Computed values

| crystal | space group | method | hole effective mass (harmonic mean over directions) [m0] |
|---|---|---|---|
| Cd2Sc2AlGaO8 | Pm | GGA-PBEsol | 4.308 |